Calculations on Ba<sub>2</sub>CdAs<sub>2</sub> in Cmc2<sub>1</sub> with r2SCAN and r2SCAN+rVV10 yield a highest linear electro-optical (Pockels) coefficient of 1.11 pm/V, a maximum n³r of 33.2 pm/V and a highest n³r normalized by the relative permittivity in the field direction of 1.95 pm/V.
With r2SCAN+rVV10, we obtain for BaP<sub>15</sub> in P-1 (temperature: 600 K) a median phonon group velocity (heat-carrying modes, minimum-κ direction) of 1.5 km/s and a median heat-carrier lifetime in the least thermally conductive direction of 9.0 ps.
Calculations on WRu<sub>3</sub> in P6<sub>3</sub>/mmc with PBEsol + SOC yield a phonon energy ħω below which 50% of the resistivity ρ(77 K) arises of 17 meV.
With r2SCAN+U, we obtain for FeGaTeO<sub>6</sub> in P-31c (temperature: 600 K) a phononic part of the thermal conductivity for heat flow along the crystallographic a axis of 4.6 W/m·K, a lattice thermal conductivity κ<sub>l</sub> in the b direction of 4.6 W/m·K and a lattice thermal conductivity κ<sub>l</sub> in the c direction of 4.4 W/m·K.